{"compound": "reconstructed amorphous Al2O3 with OH, plus 5.4 HF per nm²", "system": "recoil ejection of AlF2 from the surface, kick away from the surface along its normal, on AlF2 as a whole, 2 Al-O and 1 Al-F anchoring bonds, Al 1.29 Å below the topmost atom, 1.11 nm² cell, 0 K", "method": "r2SCAN meta-GGA", "remark": "a learned potential made the glass", "mean Bader charge ⟨q_O⟩ of its bonding partners before the recoil [e]": -1.58}
{"compound": "amorphous InGaZnO4 with 2 Br substituted for each O at 3.4 per nm², from the bare surface", "system": "recoil ejection of InBr from the surface, kick away from the surface along its normal, on InBr as a whole, 3 In-O and 2 In-Br anchoring bonds, In 1.86 Å below the topmost atom, 1.16 nm² cell, 0 K", "method": "r2SCAN meta-GGA", "remark": "a learned potential made the glass", "mean Bader charge ⟨q_O⟩ of its bonding partners before the recoil [e]": -1.27}